With rev-vdW-DF2, we obtain for HN(CH3)2(ads) on IrAl(110) with Al/Ir termination a d_min(N–Al), adsorbate N to surface Al of 2.10 Å and a length of the C–N bond in the adsorbed state of 1.48 Å.

Calculations on a substrate-free layer, 1.05 nm thick, parallel to the (110) plane of AlRh [Pm-3m] (5 atomic layers, with 8 F atoms/nm² adsorbed in an ordered layer on the top face) with RPBE on rescaled r²SCAN geometries (remark: not checked against measurements) yield an energy of adsorption per fluorine atom from 1/2 F2, negative when bound, neglecting zero-point vibrations of -3.28 eV.

Calculations on the boron–copper complex (B_Si–Cu_i) in quartz (SiO2) [P3221] (charge +1, spin 1/2, about C1 symmetry, nucleus: O with 2 Si at 1.65 to 1.66 Å, 2.44 Å from the atom with the most spin) with r²SCAN on HSE06 geometries yield a ¹⁷O CQ of -4.65 MHz and a spin density integrated over the atom's Voronoi cell of 0.043 electrons.

With CCSD(T)//PBE0-D3(BJ), we obtain for the gas-phase reaction NbF5(PH3) → NbF5 + PH3 (remark: not checked against measurements) a BDE at 298 K of 50.9 kJ mol⁻¹.